[r2SCAN+rVV10] SrMg4Sn2 (P42/mnm): B0 = 43 GPa
[r2SCAN] Ba6Pt2Zn (C2/m): B0 = 10 GPa
[r2SCAN+rVV10] Ba(SH)Br (P63mc): B0 = 21 GPa
[r2SCAN+U] CaMgFe2Ti4O12 (Immm): B0 = 214 GPa
[r2SCAN] ZrTi3Al4 (P4/mmm): B0 = 112 GPa
[r2SCAN] Pd4Au3 (R-3m): B0 = 168 GPa
[r2SCAN] HfIrCu (Cmcm): B0 = 196 GPa
[r2SCAN+rVV10] Ti2Zn3Al3 (Pmmm): B0 = 118 GPa